Computed values

Calculations on the La₂OS₂ (010) surface (space group Pnma, orthorhombic) (t_film = 4.1 Å) with PET-MAD-S 1.6 (machine-learned potential) yield a surface formation energy of 0.64 J/m².